DFT results

Within r²SCAN, the (310) CaCu<sub>2</sub>Ga surface (space group Pna2<sub>1</sub>, no. 33) is found to have an electron work function of 3.61 eV.
NbBe2C2 (space group P63/mmc) (spin-orbit: if heavy) was studied in linear response in r2SCAN, where its EPC constant λ equals 1.22.
Within HSE06, Al<sub>4</sub>Si<sub>4</sub>C<sub>7</sub> (space group P-3m1, no. 164) is found to have a formation enthalpy of -0.14 eV per atom.
Li<sub>2</sub>Ni<sub>9</sub>Si<sub>3</sub>O<sub>16</sub> (space group Cm, no. 8) was studied in HSE06, where its calculated electronic band gap equals 4.16 eV.
Sr3Sn4S5 (space group R-3m) (wavelength: 980, thickness: 1500, diameter: 20, bias: 2, gap: HSE06, bands: hse06) was studied in a photodiode's simulation (drift-diffusion, with HSE06's gap and carriers and r2SCAN+rVV10's spectrum), where its photodetector bandwidth equals 22.02 GHz, its quantum efficiency at a wavelength of 980 nm equals 100 %, its bandwidth-efficiency product equals 22.02 GHz and its photocurrent density at saturation equals 1294.3 A/cm².
Within r2SCAN+U, ordered W<sub>0.5</sub>Mo<sub>0.5</sub>O<sub>3</sub> (space group R-3, no. 148) is found to have an ε<sub>inf</sub> of 8.88, a wavenumber of the softest optical phonon of -340 1/cm, a highest phonon frequency at Γ with the non-analytical term correction of 1033 1/cm, a highest principal index of refraction of 3.03 and a maximum principal-axis Born charge Z* for W of 13.40 e.
Within r2SCAN+rVV10, the (0001) surface of HfSBr (space group R3m) is found to have a surface energy σ of 0.18 J m-2.
CuAl<sub>3</sub>Se (space group P-3m1, no. 164) was studied in r²SCAN, where its magnetization M equals 0.00 μ_B/atom.
the (10-1) Sc<sub>4</sub>Zr<sub>2</sub>SiS<sub>5</sub> surface (space group C2/m, no. 12) was studied in r²SCAN, where its surface energy σ equals 0.76 J m-2.
Ba4Pt2Si (space group I-42d) was studied in r2SCAN+rVV10, where its V/N equals 32.7 A^3/atom.
Ba<sub>3</sub>BiN (space group P6<sub>3</sub>/mmc, no. 194) was studied in derived from AMSET without the carriers' screening of phonons (r2SCAN's bands fitted to HSE06's, with spin-orbit coupling), and from the phonons' Boltzmann equation (r2SCAN+rVV10), where its maximum p-type thermoelectric figure of merit at 600 K (κ<sub>L</sub> scaled from 300 K) equals 0.32.
Within r²SCAN, KZr<sub>11</sub>N<sub>12</sub> (space group P-3m1, no. 164) is found to have a bulk modulus K of 214 GPa.